Simulation summary

compound  case  theory  remark  mean energy of the second-lowest majority-spin Mo d level in the conduction band (above the valence band edge) [eV]  bottom of the second-lowest majority-spin Mo d level in the conduction band (above the valence band edge) [eV]  top of the second-lowest majority-spin Mo d level in the conduction band (above the valence band edge) [eV]  filling of the second-lowest majority-spin Mo d level in the conduction band [%]  share on Mo of the second-lowest majority-spin Mo d level in the conduction band [%]
bulk ZnO (P63mc) in which molybdenum occupies 6.25% of the zinc positions (impurity density 2.6×10²¹ cm⁻³)  periodic array of neutral dopants, at the undoped r2SCAN lattice, no spin-orbit coupling  LAK on r²SCAN geometries  not checked against measurements  3.66  3.17  4.34  1  56
SnO2 (P42/mnm) with Mo on 3.12% of the Sn sites (8.6×10²⁰ cm⁻³)  periodic array of neutral dopants, at the undoped r2SCAN lattice, no spin-orbit coupling  DFT (r2SCAN)  not checked against measurements; dopant states pin the Fermi level, so the carrier count is an estimate  2.86  2.85  2.87  0.0  77
bulk ZnO (P63mc) in which molybdenum occupies 2.78% of the zinc positions (impurity density 1.2×10²¹ cm⁻³)  periodic array of neutral dopants, at the undoped r2SCAN lattice, site symmetry 3m, no spin-orbit coupling  LAK on r²SCAN geometries  not checked against measurements  3.46  3.23  3.99  0.0  56
SnO2 (P42/mnm) with Mo on 4.17% of the Sn sites (1.1×10²¹ cm⁻³)  periodic array of neutral dopants, at the undoped r2SCAN lattice, no spin-orbit coupling  DFT (r2SCAN)  not checked against measurements; dopant states pin the Fermi level, so the carrier count is an estimate  2.86  2.85  2.88  0.0  77